compound  symmetry  functional  Bader partial charge averaged over Ca sites [e]  Bader partial charge averaged over Nb sites [e]  Bader partial charge averaged over O sites [e]
CaNb10O18  Pc  DFT (r2SCAN)  1.68  2.10  -1.26